When the actinium indium telluride AcInTe$_2$ [P2$_1$/m, #11] is calculated with r²SCAN, the calculated density is 7.222 g/cc, the ⟨d$_{NN}$⟩ is 3.125 Å, the lattice parameter a is 6.603 Å, the lattice parameter b is 4.834 Å, the cell parameter along the c axis is 9.160 Å and the lattice angle β of the conventional cell is 110.1 deg.

We ran HSE on Sr$_2$Ni$_2$Ru$_2$Si$_3$Ge [C2, #5] ((001) biaxial strain, ε = +0.75%) and found that its cell volume per atom is 18 Å^3/atom.